Simulation summary

formula & symmetry & system & functional & result & expt. \\
\hline
Al2 S5 Se1 Zn3 & R3 & (0001) in-plane biaxial strain of +3% & DFT (PBEsol) & absorption edge at α = 10 μm⁻¹ 3.336 eV; power reflection coefficient at 589 nm 21.50 %; n at 589 nm 2.729; imaginary refractive index (589 nm) 0.013; n at 193 nm 2.435; imaginary refractive index (193 nm) 1.933 & - \\
AgAlS2 & R3m & - & r2SCAN50 & absorption edge at α = 10 μm⁻¹ 6.188 eV; power reflection coefficient at 589 nm 14.88 %; n at 589 nm 2.256; imaginary refractive index (589 nm) 0.000; n at 193 nm 3.196; imaginary refractive index (193 nm) 0.300 & AgAlS2 (chalcopyrite, I-42d): refractive index 2.3 \\
YScO3 & Pnma & - & HSE12s & absorption edge at α = 10 μm⁻¹ 7.068 eV; power reflection coefficient at 589 nm 10.75 %; n at 589 nm 1.976; imaginary refractive index (589 nm) 0.000; n at 193 nm 2.445; imaginary refractive index (193 nm) 0.000 & - \\
Li2 Mg1 S4 Si1 & I$\bar{4}$2m & - & B3LYP & absorption edge at α = 10 μm⁻¹ 5.719 eV; power reflection coefficient at 589 nm 12.46 %; n at 589 nm 2.091; imaginary refractive index (589 nm) 0.000; n at 193 nm 3.051; imaginary refractive index (193 nm) 0.558 & - \\
Bi2 Cu1 Na1 O2 S2 & P$\bar{4}$m2 & - & GW (G0W0@r2SCAN) & absorption edge at α = 10 μm⁻¹ 2.671 eV; power reflection coefficient at 589 nm 27.38 %; n at 589 nm 3.182; imaginary refractive index (589 nm) 0.192; n at 193 nm 2.117; imaginary refractive index (193 nm) 2.167 & - \\
ordered W$_{0.75}$Mo$_{0.25}$O$_3$ & I4mm & +2.4% strain applied along the [100] axis & DFT (PBEsol) & absorption edge at α = 10 μm⁻¹ 1.852 eV; n at 193 nm 1.474; imaginary refractive index (193 nm) 0.753 & - \\
ordered Ga$_{0.6}$Al$_{0.4}$P$_{0.8}$Sb$_{0.2}$ & R3m & (11$\bar{2}$0) in-plane biaxial strain of -2.25% & TASK & absorption edge at α = 10 μm⁻¹ 3.150 eV; power reflection coefficient at 589 nm 26.07 %; n at 589 nm 3.086; imaginary refractive index (589 nm) 0.018; n at 193 nm 2.055; imaginary refractive index (193 nm) 2.914 & - \\
Cl6 Fr2 Te1 & Fm$\bar{3}$m & (110) biaxial strain, ε$_∥$ = +2.4%, ε$_⊥$ = 0 & hybrid DFT (HSE06) & absorption edge at α = 10 μm⁻¹ 3.830 eV; power reflection coefficient at 589 nm 9.595 %; n at 589 nm 1.898; imaginary refractive index (589 nm) 0.000; n at 193 nm 2.126; imaginary refractive index (193 nm) 1.441 & - \\
Cu2HgSnS4 & I-42m & at 2 GPa & hybrid DFT (HSE06) & absorption edge at α = 10 μm⁻¹ 1.877 eV; power reflection coefficient at 589 nm 28.53 %; n at 589 nm 3.167; imaginary refractive index (589 nm) 0.600; n at 193 nm 2.256; imaginary refractive index (193 nm) 1.655 & - \\
wurtzite-stannite Cu$_2$CdSiSe$_4$ & - & - & DFT (r2SCAN) & absorption edge at α = 10 μm⁻¹ 2.413 eV; power reflection coefficient at 589 nm 27.86 %; n at 589 nm 3.211; n at 193 nm 2.216; imaginary refractive index (193 nm) 1.825 & - \\
Cl6 Cs1 I1 & R$\bar{3}$ & (0001) in-plane biaxial strain of -4.5% & TASK & absorption edge at α = 10 μm⁻¹ 3.172 eV; power reflection coefficient at 589 nm 14.12 %; n at 589 nm 2.204; imaginary refractive index (589 nm) 0.000; n at 193 nm 0.002; imaginary refractive index (193 nm) 1.316 & - \\
Ir1 La6 O12 & R$\bar{3}$ & (0001) in-plane biaxial strain of +3% & DFT (PBEsol) & absorption edge at α = 10 μm⁻¹ 1.425 eV; n at 589 nm 2.006; n at 193 nm 2.537; imaginary refractive index (193 nm) 1.028 & - \\
Li1 S2 Sb1 & Pnma & at 3 gigapascals & hybrid DFT (HSE06) & absorption edge at α = 10 μm⁻¹ 2.759 eV; power reflection coefficient at 589 nm 25.88 %; n at 589 nm 3.071; imaginary refractive index (589 nm) 0.000; n at 193 nm 1.684; imaginary refractive index (193 nm) 2.075 & - \\
Mg3 O8 Si2 Sn1 & C2/m & - & Hartree-Fock & absorption edge at α = 10 μm⁻¹ 9.330 eV; power reflection coefficient at 589 nm 4.838 %; n at 589 nm 1.564; imaginary refractive index (589 nm) 0.000; n at 193 nm 1.655; imaginary refractive index (193 nm) 0.000 & - \\
Cd1 O3 Ti1 & Pnma & - & evGW0@r2SCAN & absorption edge at α = 10 μm⁻¹ 4.200 eV; power reflection coefficient at 589 nm 17.11 %; n at 589 nm 2.411; imaginary refractive index (589 nm) 0.000; n at 193 nm 1.650; imaginary refractive index (193 nm) 1.327 & - \\
BaF2 & P63/mmc & at 12 GPa & WC & absorption edge at α = 10 μm⁻¹ 7.244 eV; power reflection coefficient at 589 nm 7.628 %; n at 589 nm 1.763; imaginary refractive index (589 nm) 0.000; n at 193 nm 2.032; imaginary refractive index (193 nm) 0.000 & BaF2 (cubic, Fm-3m) at ambient pressure: refractive index 1.4744 (single crystal, at 589 nm, 298 K) \\